crystal & symmetry & system & method & result & measured \\
\hline
orthorhombic Co$_4$HfZrGe$_4$ & Cmmm, No. 65 & - & r2SCAN & density of states within about 0.2 eV of the Fermi energy 0.547 states/eV per atom & - \\
cubic Mn$_3$SnN & Pm$\bar{3}$m, No. 221 & in the Mn$_3$GaN lattice & revPBE & density of states within about 0.2 eV of the Fermi energy 0.762 states/eV per atom; spin polarization P close to the Fermi level -39.27 %; maximum local spin moment 0.712 μ_B & unstrained Mn3SnN (T1 tetragonal (c/a > 1)): ordered moment 3.5 μB (for Mn, Mn(III) site, approximate, preliminary data, neutron diffraction) \\
antiperovskite Co$_3$SnC & - & - & PBE & density of states within about 0.2 eV of the Fermi energy 0.768 states/eV per atom; spin polarization P close to the Fermi level -23.11 %; maximum local spin moment 0.610 μ_B & - \\
orthorhombic BiSbSe$_3$ & Immm, No. 71 & - & r2SCAN & density of states within about 0.2 eV of the Fermi energy 0.421 states/eV per atom & - \\
HfWNbN3 & Imm2 & at 16 GPa & r2SCAN+rVV10 & density of states within about 0.2 eV of the Fermi energy 0.342 states/eV per atom & - \\
D023 zirconium trialuminide & - & - & r2SCAN & density of states within about 0.2 eV of the Fermi energy 0.251 states/eV per atom & - \\
trigonal GaBNAs & P3m1, No. 156 & at 1 GPa & rev-vdW-DF2 & density of states within about 0.2 eV of the Fermi energy 0.214 states/eV per atom & - \\
PbSi4C3Ge2 & R3m & at 4 GPa & LDA & density of states within about 0.2 eV of the Fermi energy 0.164 states/eV per atom & - \\